Computed values

Formula & Case & Theory & Remark & Zn 2p3/2 core ionization energy (relative to the vacuum level of the surface with no adsorbate, calibrated using one experimental peak) [eV] \\
\hline
hydroxylated wurtzite ZnO(0001), with 5.6 bridging OH per nm² & surface Zn atom (bonded to 3 O; 1.5 Å below the adsorbate-free surface's top heavy atom) beside intact adsorbed Si2H6, coverage 0.92 per nm² & PBEsol ΔSCF on r2SCAN+rVV10 geometries & its lab check passed, but had no case like this; the slab has an unscreened polarization field; the slab's own field lowers the top's lines by roughly 0.2 eV against the substrate's; its calibration, in a metal, may not carry over; at best metastable, as a reacted form is lower; a bond of the surface opens & 1024.53 \\
hydroxylated (001) face of monoclinic-phase HfO$_2$ bearing 7.6 bridging OH groups per square nanometer & Zn atom (in C2H5Zn; bonded to C, and to 3 O of the surface) of the adsorbed product of the step O-H* + ZnEt2 → O-ZnEt* + C2H6, coverage = 0.95/nm2 & PBEsol ΔSCF on r2SCAN+rVV10 geometries & its lab check passed, but had no case like this; its calibration, in a metal, may not carry over; the product may have lower forms & 1026.28 \\